With isotropic Eliashberg theory in r2SCAN, we obtain for Al7B18 (No. 166) (spin-orbit: if heavy) a superconducting temperature by isotropic Eliashberg theory in r2SCAN, with any correction for spin-orbit coupling of 2.5 K.

Calculations on Y2ZrBeB5 (P-6m2) (spin-orbit: if heavy) with isotropic Eliashberg theory in r2SCAN yield a superconducting temperature by isotropic Eliashberg theory in r2SCAN, with any correction for spin-orbit coupling of 3.1 K.

With isotropic Eliashberg theory in r2SCAN, we obtain for Sc3TiN3 (No. 8) (spin-orbit: if heavy) a superconducting temperature by isotropic Eliashberg theory in r2SCAN, with any correction for spin-orbit coupling of 1.0 K.

With isotropic Eliashberg theory in r2SCAN, we obtain for Tc3N (No. 164) (spin-orbit: if heavy) a superconducting temperature by isotropic Eliashberg theory in r2SCAN, with any correction for spin-orbit coupling of 6.6 K.

With Eliashberg theory (on r2SCAN's linear response, with PBEsol's spin-orbit correction), we obtain for IrO3 (No. 167) (spin-orbit: if heavy) a superconducting temperature by isotropic Eliashberg theory in r2SCAN, with any correction for spin-orbit coupling of 0.7 K, a superconducting temperature by anisotropic Eliashberg theory in r2SCAN, with any correction for spin-orbit coupling of 0.7 K, an electron-phonon coupling λ of 0.40, a logarithmic mean energy of the phonons that couple of 38.5 meV, a Sommerfeld coefficient γ in r2SCAN, with any correction for spin-orbit coupling of 4.36 mJ/(mol K²) and a London penetration depth without defects in r2SCAN, with any correction for spin-orbit coupling of 96 nm.

Calculations on Ti3N (P6322) (spin-orbit: if heavy) with isotropic Eliashberg theory in r2SCAN yield a superconducting temperature by isotropic Eliashberg theory in r2SCAN, with any correction for spin-orbit coupling of 0.0 K.

With isotropic Eliashberg theory in r2SCAN, we obtain for Rb3Ag (No. 11) (spin-orbit: if heavy) a superconducting temperature by isotropic Eliashberg theory in r2SCAN, with any correction for spin-orbit coupling of 0.0 K.

With isotropic Eliashberg theory in r2SCAN, we obtain for Ca2BeSi3 (No. 191) (spin-orbit: if heavy) a superconducting temperature by isotropic Eliashberg theory in r2SCAN, with any correction for spin-orbit coupling of 1.3 K.

Calculations on Mg2PtH (No. 140) (spin-orbit: if heavy) with Eliashberg theory (on r2SCAN's linear response, with PBEsol's spin-orbit correction) yield a superconducting temperature by isotropic Eliashberg theory in r2SCAN, with any correction for spin-orbit coupling of 0.0 K, a superconducting temperature by anisotropic Eliashberg theory in r2SCAN, with any correction for spin-orbit coupling of 0.0 K, an electron-phonon coupling λ of 0.31, a logarithmic mean energy of the phonons that couple of 27.2 meV, a Sommerfeld coefficient γ in r2SCAN, with any correction for spin-orbit coupling of 2.71 mJ/(mol K²) and a product of λ and the phonons' mean square energy in r2SCAN, with any correction for spin-orbit coupling of 1071 meV².

With isotropic Eliashberg theory in r2SCAN, we obtain for tetragonal Mo5Si3 a superconducting temperature by isotropic Eliashberg theory in r2SCAN, with any correction for spin-orbit coupling of 1.3 K.

Calculations on NiAlSi (No. 216) (spin-orbit: if heavy) with isotropic Eliashberg theory in r2SCAN yield a superconducting temperature by isotropic Eliashberg theory in r2SCAN, with any correction for spin-orbit coupling of 0.2 K.

Calculations on Mo3B4 (No. 71) (spin-orbit: if heavy) with isotropic Eliashberg theory in r2SCAN yield a superconducting temperature by isotropic Eliashberg theory in r2SCAN, with any correction for spin-orbit coupling of 12.2 K.